| Formula | Space group | System | Functional | Remark | Result | observed |
|---|---|---|---|---|---|---|
| TiCu₂Al | P6₃/mmc | Mn_Cu, 1/16 substitution | r²SCAN | - | a-axis length 4.101 Å; lattice constant c 7.611 Å; mean dopant–neighbour distance over the 11 closest atoms 2.564 Å; volume change per atom 0.010 % | - |
| CsRbCaCl₄ | - | (100)-oriented slab, approximately 8 Å thick | HSE06 | - | VBM depth below vacuum 6.83 eV | - |
| Mn₂CoZn | F-43m | - | MACE-MPA-0 (machine-learned potential) | - | formation energy 0.03 eV per atom | - |
| ScTa₃Ru₄ | P4/mmm | - | HSE06 | - | DOS near EF (about ±0.4 eV) 0.643 states/eV per atom | - |
| ZrTe2 | P63mc | As substituting for Te (site 2 of 2), 1 in 16 | r²SCAN | doubtful: it includes the strain energy of another functional's geometry | ΔE_sub 0.91 eV | - |
| TiSi₂C₃ | Cm | Al_Si (site 1 of 4), 1/16 substitution | PBEsol | doubtful: the cell isn't fully relaxed | ΔE_sub 1.54 eV | - |
| Co2Pt4CuAl | Cm | (010) surface, 5.4 Å film | HSE06 | - | DOS near EF (about ±0.2 eV) 0.360 states/eV per atom; spin polarisation near the Fermi level 18.63 %; largest on-site spin moment 2.521 μB | - |
| SnGe(10-10) surface | P6₃mc | slab thickness 11.2 Å, H-passivated | HSE06 | - | VBM depth below vacuum 4.71 eV | - |
| Ca₂GaGeAs(010) surface | P2₁/m | 4.1 Å slab | LDA | - | conduction band minimum below the vacuum level 2.74 eV | - |
| Ti6Al2O | - | (0001) film, about 9 Å thick (on the ordered crystal's own axes), with Zr for the outermost Ti | PBEsol | doubtful | magnetization M 0.19 μ_B/atom | - |
| Fe6AlGe | P-6m2 | Mn substituting for Fe (site 1 of 2), 1 in 18 | HSE06 | - | DOS near EF (about ±0.4 eV) 0.330 states/eV per atom; spin polarisation near the Fermi level -26.36 %; M_tot per cell 50.27 μB; largest on-site spin moment 3.687 μB | - |
| GeSiC(010) surface | Cm | 6.6 Å slab | optB88-vdW | doubtful: it includes the strain energy of another functional's geometry | γ_surf 1.29 J/m^2 | - |
| NaIO3 | Pnma | (100) surface, 12.8 Å film | HSEsol | - | calculated lowest direct band-gap energy E_dir 4.964 eV | - |
| MoTe₂ | P-6m2 | - | r2SCAN+rVV10 | - | a-axis length 3.547 Å; lattice constant c 28.72 Å; crystal density 7.455 g/cm^3; mean nearest-neighbour (NN) spacing 2.721 Å; avg. interlayer spacing 7.180 Å | MoTe2 (hexagonal, P63/mmc): density = 7.78 g/cm³ (powder, theoretical density from lattice constants) |
| Y₄AsP₂Sb | Cmmm | - | HSE06 | - | calculated band-gap energy 0.00 eV | - |
| VCoNi₂Si₅ | Imm2 | - | r²SCAN | - | DOS near EF (about ±0.2 eV) 0.314 states/eV per atom | - |